Task: estimate the rev-vdW-DF2 result for CNCNC adsorbed on the Ni(111) surface.
Answer: nearest surface Ni distance from adsorbate C 1.86 Å, nearest surface Ni distance from adsorbate N 2.20 Å and longest carbon-nitrogen bond length in the adsorbate 1.39 Å

Q: What does r2SCAN+rVV10 give for HNEt2 adsorbed on bare NiAl(110) (coverage 1.08 per nm², intact) (remark: this method missed its lab check)?
A: The energy of adsorption, negative when adsorption is favorable is -1.22 eV.

Q: What does PBEsol on r2SCAN geometries give for a Fe atom occupying a Si lattice site (FeSi) in Si2 Ti1 in Fddd, #70 (rich limits from the elemental reference phases or the onset of spontaneous vacancy formation, neglecting secondary compound phases) (remark: not checked against measurements)?
A: The solution energy of Fe under Ti-rich conditions, relative to bulk Fe is 0.71 eV and the solution energy of Fe under Si-rich conditions, relative to bulk Fe is 1.72 eV.

Q: What does binary-encounter-Bethe (BEB) theory on Hartree-Fock orbitals with an ωB97M-V threshold give for gaseous Zn(OEt) (name: ethoxozinc) (remark: not checked against measurements)?
A: The ⟨σ_ion v⟩ for Maxwellian electrons at kT_e = 2 eV is 3.4e-16 m³/s, the ⟨σ_ion v⟩ for Maxwellian electrons at kT_e = 3 eV is 2.3e-15 m³/s, the ⟨σ_ion v⟩ for Maxwellian electrons at kT_e = 5 eV is 1.3e-14 m³/s and the ⟨σ_ion v⟩ for Maxwellian electrons at kT_e = 10 eV is 6.6e-14 m³/s.